DFT results

GW (G0W0 from PBE) predicts that the indium gallium aluminum phosphide InGa2AlP4 [P-4m2] has a calculated E_gap of 2.02 eV.
PBEsol gives Cu3Au-type PdAu3 a ρ of 17.72 g/cm3, a mean nearest-neighbour (NN) spacing of 2.848 Å, an a of 4.028 Å, an average bond length from Pd to its 12 closest atoms of 2.848 Å and an average bond length from Au to its 12 closest atoms of 2.848 Å.
GW (G0W0 from PBE) predicts that tetragonal CaC2 has a calculated E_gap of 3.21 eV.
Experimentally, Cu2O (cuprite, Pn-3m) at ambient pressure has a band gap of 2.1 eV. PW91 predicts that Cu2O [Pn-3m] (at 8 GPa) has a calculated lowest direct band-gap energy E_dir of 0.691 eV.